DFT-PBEsol gives the Cd_Fe defect in cubic BaFeO3 (1 in 7) a substitution energy of 1.35 eV.
DFT-r2SCAN gives the V_C× defect (next to 2 Hf and 4 Nb) in triclinic C4HfNb5 (P-1) (30-atom cell, from the pure elements) a formation energy of 1.96 eV.
DFT-PBEsol gives the V_Ga× defect (site 4 of 4) in orthorhombic Ga5Ti3 (Pmmm) (32-atom cell, Ga-rich) a formation energy of 1.96 eV.
DFT-PBEsol predicts that hexagonal CdS2SeZn2 (P63mc) has a volume of 22.0 Å³ per atom.